Computed values

[HSE] C6HfSi5 (R3): calculated band gap = 2.22 eV
[HSE] BrClFr3H (C2/m): calculated band gap = 3.52 eV
[HSE] NbRh3 (Pm-3m), ε_biax = -3% in the (110) plane: calculated band gap = 0.00 eV
[HSE12s] Al2Rh (Pmmm), on the lattice of Al2Cu (remark: doubtful: it relaxed to a cell whose proportions differ from the given one's by over 8%): calculated band gap = 0.00 eV
[r²SCANh] AlBiHK (P3m1): calculated band gap = 1.57 eV
[HSEsol] BGaNP (Pmc21), under uniaxial strain of -2.4% in the [100] direction: calculated band gap = 1.16 eV
[optB88-vdW] IrSbTe (Pca21): calculated band gap = 0.63 eV
[N12-SX] Pb3S2Se (Immm): calculated band gap = 1.00 eV